Simulation summary

According to HSE06 on r2SCAN+rVV10 geometries, polar orthorhombic (Pca21) HfO2 with Ti on 12.5% of the cation sites (stress-free, one quasi-random Hf28Ti4O64 cell, uniform polarization reversal through the tetragonal structure) (remark: not checked against measurements; the tetragonal structure is distorted) has a switching barrier of 56.3 meV per formula unit.
According to r2SCAN+rVV10, the reaction O-H* + SiH2Cl2 → O-SiH2Cl* + HCl (first ligand exchange) on Si(100)-(2×1):OH,H (1 OH + 1 H per dimer, all OH on one side of the row) (in-plane supercell area of 1.18 nm²) (remark: its k-points omit Γ, so the gap may be too wide) has a lowest unoccupied level of the slab (after the step, with any gaseous product gone, relative to vacuum) of -3.44 eV.
At the rev-vdW-DF2 level, Ni(CH3NC(CH3)NCH2)(Me-amd) adsorbed on Al/Ni-terminated NiAl(110) (Me-amd: N,N'-dimethylacetamidinate) shows a net Bader charge on the adsorbate of -2.00 e, a work function change on adsorption (one adsorbate per 1.64 nm²) of -1.36 eV and a highest harmonic wavenumber of the adsorbate of 3075 cm-1.
According to DFT-r2SCAN, an O atom (bonded to 1 In and 2 Ga; 3.15 Å from the defect) at an O vacancy (charge +2; the missing O was bonded to 2 In, 1 Ga and 1 Zn; nearest metals In at 2.1 Å, In at 2.3 Å, Ga at 2.4 Å, Zn at 2.9 Å and Ga at 3.3 Å) in amorphous In-Ga-Zn-O (In:Ga:Zn = 3:1:2) (remark: such values missed their lab check; a learned potential made the glass; includes a lasting rearrangement of the glass) has a quadrupole coupling C_Q of ¹⁷O of 4.62 MHz and a field-gradient asymmetry η of 0.56.
At the detailed balance with unit sticking on r2SCAN+rVV10//rev-vdW-DF2 level, AlH2F adsorbed on the Ir (111) facet (remark: the same calculation in rev-vdW-DF2 missed its lab check on binding energies; a bond is so stretched that an adsorbate may be little more than its pieces) shows a log10 of the desorption rate constant in s⁻¹ (200 °C) of -32.3, a log10 of the desorption rate constant in s⁻¹ (300 °C) of -23.7 and a log10 of the desorption rate constant in s⁻¹ (400 °C) of -17.8.
According to B3LYP-D4/C-PCM, the first intermediate in the aqueous cleavage of the Si-O bond of SiF3-OSiH3 (a cluster model of SiO2) by water (helped by H2PO4⁻) (3 further explicit waters, etchant at 1 mol/L, associative path; at this point: adduct) has a Si-O distance (bond to the leaving group) of 1.643 Å.
According to rev-vdW-DF2//r2SCAN+rVV10, the reaction Y* + F* + H(Me2amd)(g) → Y(Me2amd)* + HF(g) (Me2amd = N,N'-dimethylacetamidinate) at a top Y atom (originally bonded to 8 F) on YF3 (010) surface (surface area of 1.66 nm² per cell) (remark: not checked against measurements) has a reaction energy of the ligand's uptake of 0.73 eV.
At the DFT-PBEsol level, Mo segregated at the Σ9 (221)[1-10] symmetric tilt grain boundary in fcc Cu (A = 0.77 nm² per solute) (remark: the same calculation in r2SCAN missed its lab check) shows a segregation energy from a substitutional site in bulk Cu (negative if bound) (most stable site) of -0.20 eV.
At the scalar-relativistic LDA level, an isolated N⁰–Ta⁰ atom pair (energy: CM frame, scattering: classical, potential: repulsive part, state: lowest found) (remark: not checked against measurements) shows a momentum-transfer cross section (at 100 eV) of 2.59 Å², a momentum-transfer cross section (at 300 eV) of 1.63 Å², a momentum-transfer cross section (at 1000 eV) of 0.845 Å² and a momentum-transfer cross section (at 3000 eV) of 0.405 Å².
At the binary-encounter-Bethe (BEB) theory on Hartree-Fock orbitals with an ωB97M-V threshold level, gaseous CuMe (name: methylcopper) (remark: not checked against measurements; Hartree-Fock's electronic state may differ from DFT's) shows a total electron-impact ionization cross section at 70 eV of 5.92 Å², a total electron-impact ionization cross section at 100 eV of 6.10 Å², a total electron-impact ionization cross section at 200 eV of 5.51 Å², a total electron-impact ionization cross section at 500 eV of 3.76 Å² and a total electron-impact ionization cross section at 1000 eV of 2.46 Å².
At the DD-RSH-CAM level, As on the Be site in wurtzite BeO shows a zero phonon line (hole capture at charge 0) of 6.67 eV, a relaxation energy (hole capture at charge 0) of 2.04 eV, a mean phonon energy (hole capture at charge 0) of 73 meV, a lower bound on the Huang Rhys factor (hole capture at charge 0) of 27.8, a classical barrier to nonradiative capture (hole capture at charge 0) of 2.64 eV and an emission peak if radiative (hole capture at charge 0) of 4.64 eV.
According to rev-vdW-DF2, Al(CH3)2ClI* → Al(CH3)ClI* + CH3* on Al/Sc-terminated Al3Sc(111) (remark: a lower path, on which other bonds change too, may exist; the saddle is mainly another motion than the bond's breaking) has a Al-C distance in the transition state (breaking bond) of 2.71 Å, a magnitude of the transition state's imaginary frequency (rigid slab) of 80 cm-1, a net Bader charge on the adsorbate in the transition state of -0.91 e and a zero-point correction to the forward barrier of -0.03 eV.
At the HISS level, Ru on the Zr site in baddeleyite (O2Zr) (total spin moment of 1 μB in the -1 charge state and 0 μB in the -2 charge state) (remark: such values missed their lab check) shows a vertical emission energy if radiative (electron capture at charge -1) of 0.60 eV and a vertical photoionization energy (electron release from charge -2) of 2.53 eV.
At the DFT-r2SCAN level, a Ga atom (with a share of the trapped electrons; neighbours O at 1.91, 1.93, 2.06 and 2.23 Å; nearest metal In at 2.68 Å; 1.56 Å from the defect) at an O vacancy (charge 0; the missing O was bonded to 1 In and 2 Ga; nearest metals Ga at 1.6 Å, In at 1.7 Å, Ga at 2.4 Å, Zn at 2.6 Å and In at 3.4 Å) in amorphous In-Ga-Zn-O (In:Ga:Zn = 3:1:1) (remark: not checked against measurements; a learned potential made the glass; with the core hole its sign may differ) shows an initial-state Ga 1s binding-energy shift (relative to its element's mean in the defect-free film) of 0.52 eV and an initial-state Ga 1s binding-energy shift (relative to the same atom without the defect) of 0.36 eV.
According to PBE0-D3(BJ), the gas-phase reaction ZnH(hmds) → ZnH + hmds (hmds: bis(trimethylsilyl)amido) has a Zn-N distance to the leaving ligand in the reactant of 1.823 Å, a total Wiberg-Mayer bond order to the leaving ligand of 0.38, a relaxed force constant of the bond that breaks of 311 N/m, a Bader charge on the leaving ligand in the reactant of -0.56 e and an electronic dissociation energy to unrelaxed fragments of 400 kJ/mol.
At the RPBE + dilute-defect thermodynamics level, OsSi (Pm-3m) (0.2 at.% Si-rich) (remark: the same calculation in r2SCAN missed its lab check on diffusion in compounds; a lower path may exist) shows an effective activation energy at 300 °C of diffusion by the divacancy, formation plus migration of 4.41 eV and an effective activation energy at 300 °C of diffusion by the Os interstitial, formation plus migration of 9.51 eV.
At the a collision-limit estimate on r2SCAN-D4//PBE0-D3(BJ) level, the gas-phase reaction ZrBr2 → ZrBr + Br (remark: not checked against measurements; a ground state's spin is unsure; spin-orbit coupling is treated only roughly) shows a log10 of an upper bound on the high-pressure rate constant in s⁻¹ (200 °C) of -34.0, a log10 of an upper bound on the high-pressure rate constant in s⁻¹ (300 °C) of -25.3 and a log10 of an upper bound on the high-pressure rate constant in s⁻¹ (400 °C) of -19.2.
At the PBE0-D3(BJ)/SMD//B3LYP-D4 with 12 explicit outer waters level, the proton dissociation step [Fe(C3H4N2)(H2O)5]^3+ <=> [Fe(C3H4N2)(OH)(H2O)4]^2+ + H^+ in water (ligand, in any protonation state: pyrazole) (remark: the same calculation in ωB97M-V/SMD missed its lab check; the method's mean absolute error on like measurements is 2.2 log units) shows a pKa at 25 °C of 1.0.
At the DFT-r2SCAN level, an O vacancy with added 2 F near the interface of amorphous Al2O3 on amorphous InGaZn4O7 (2.2 Å into the amorphous InGaZn4O7 from interface 1) (remark: one site in one model; not checked against measurements) shows a binding energy (positive if bound) relative to 2 free F atoms (charge 0 before and after) of 9.49 eV and a binding energy (positive if bound) relative to 2 free F atoms (Fermi level at the CBM of amorphous InGaZn4O7) of 9.49 eV.
According to LC-ωPBE-D3(BJ)/SMD//B3LYP-D4, the aqueous cleavage of the Si-N bond of Si(NH2)3-NH2 (a cluster model of silicon nitride) by HF2⁻ (3 further explicit waters, etchant at 1 mol/L, associative path) (remark: this method missed its lab check; the change with temperature is unreliable; ωB97M-V's Si-N barriers are far below those from measured etch rates) has a log10 of the Eyring rate per bond in s⁻¹ (80 °C, 1 mol/L of etchant) of 6.4.
According to PBEsol at r2SCAN's lattice, a defect pair of a substitutional Be atom and a H interstitial defect in cubic diamond (C) (charge -1, Cs symmetry, local vibrational mode: the highest of 3) has a harmonic wavenumber of 2694 cm-1.
According to DFT-PBEsol, the band of the O-H stretch of hydrogen-bonded OH bonded to Si (the lower in wavenumber of 2 such; one mode per cell) at the reacting site after the step O-H* + SiMe2(NMe2)2 → O-SiMe(NMe2)2* + CH4 on alpha-cristobalite SiO2 (101) surface carrying 4.9 × 10¹⁴ single silanols/cm² (in-plane cell area of 1.6 nm²) (remark: the product may have lower forms) has a mean length of the stretching bonds of 1.060 Å.
At the ωB97M-V//ωB97X-D3(BJ) level, the gas-phase dissociation MoO2(Me-amd)2⁺ → MoO(Me-amd)2⁺ + O (Me-amd: N,N'-dimethylacetamidinato) (remark: not checked against measurements) shows a dissociation energy at 0 K of 3.16 eV.
According to PBEsol ΔSCF on HSE06 geometries, a Si atom (bonded to 4 O at 1.58 to 1.76 Å; 3.0 Å from the defect's centre; 5.4 Å into the amorphous SiO2 from the interface) at an O vacancy (charge +2; 3.0 Å into the amorphous SiO2 from the interface) in a stack of amorphous SiO2 on an amorphous InGaZnO4 substrate (remark: atoms' shifts narrowly missed their lab check; one small model of the interface; includes a wider rearrangement of the stack; atoms move off their sites; the frozen core made Si's shifts 12% too large in test molecules; not converged with the cell's size) has a core-level Si 2p binding-energy shift (relative to the mean line inside the amorphous SiO2 without the defect) of 1.77 eV and an initial-state part of the Si 2p shift (relative to the mean line inside the amorphous SiO2 without the defect) of 1.90 eV.
At the DFT-r2SCAN level, the CsCl-type RhAl(110) / 7 atomic planes of N-terminated rock-salt TiN(111) / CsCl-type RhAl(110) junction (listed from the bottom up, matched at 6:10:6 surface cells, strained by up to 1.7%, each crystal's close-packed rows turned from the last one's by 19° then 19°) (remark: an idealized interface) shows an interlayer spacing (between the TiN and the upper RhAl) of 1.74 Å, a shortest N-Al distance (between the TiN and the upper RhAl) of 1.88 Å, a shortest N-Rh distance (between the TiN and the upper RhAl) of 2.06 Å, a shortest Ti-Al distance (between the TiN and the upper RhAl) of 2.79 Å and a shortest Ti-Rh distance (between the TiN and the upper RhAl) of 2.91 Å.
At the DD-PBE0 on HSE06 geometries level, Cr on the Hf site in m-HfO2 (charge +1, spin 1/2, about C1 symmetry, nucleus: Hf with 7 O at 2.02 to 2.25 Å, 3.1 Å from the atom with the most spin) (remark: hardly checked against measurements for such a metal; the isotropic part lacks core polarization) shows an isotropic ¹⁷⁷Hf hyperfine coupling a of 32.3 MHz and an axial ¹⁷⁷Hf hyperfine coupling b (A∥ = a + 2b) of 1.88 MHz.
At the r2SCAN + Boltzmann transport with a constant mean free path level, InLi2 (Cmcm) (r2SCAN cell and atomic positions, with b > a > c) (remark: this method missed its lab check) shows an apparent carrier density from the size of the mean Hall coefficient at 295 K of 2.42 ×10²² cm⁻³ and a Hall mobility at 295 K per nm of mean free path of 1.63 cm²/(V s).
At the rev-vdW-DF2//r2SCAN+rVV10 level, the reaction Al* + 3 F* + HBr(g) → Al vacancy + AlF2Br(g) + HF(g) at a top Al atom (originally bonded to 3 O and 3 F) on fluorinated alpha-Al2O3(0001), 15.3 F/nm² (surface area of 1.37 nm² per cell) (remark: r2SCAN+rVV10 missed its lab check on which materials etch) shows an overall reaction energy per atom removed of 4.25 eV.
According to rev-vdW-DF2, *AlH(CH3)2F + *TiF3 → *Ti(CH3)F3 + *AlH(CH3)F on Al-terminated Al3Ti(110) (remark: this method missed its lab check) has an activation barrier from the separately adsorbed reactants of 0.31 eV.
At the DFT-PBEsol level, vacancy-compensated Ca-doped Pca2₁ Hf0.5Zr0.5O2, Ca on 3.12% of cation sites and vacancies on 1.56% of O sites (+2% biaxially strained (001) film, disorder represented by a single Zr16Hf15CaO63 SQS, concerted polarization flip via Pbcm as the oxygens pass between cations from one side of their plane to the other) (remark: the same calculation in r2SCAN+rVV10 missed its lab check; real films switch at far lower fields) shows an intrinsic coercive field from the path's steepest slope (forward) of 16.4 MV/cm and an intrinsic coercive field from the path's steepest slope (backward) of 16.4 MV/cm.
According to ωB97X-D3(BJ), gaseous VOCl3⁺ (doublet, cation of: trichlorooxovanadium) has a zero-point energy of 0.212 eV, a lowest harmonic wavenumber of 79 cm-1 and a highest harmonic wavenumber of 1228 cm-1.
At the CCSD(T)//PBE0-D3(BJ) level, the gas-phase reaction Fe(C6H6)(C4H6) → Fe(C4H6) + C6H6 (C4H6: butadiene) (remark: not checked against measurements; a large T1 diagnostic; the program warned about an electronic state) shows a bond dissociation enthalpy at 298 K of 281.3 kJ/mol.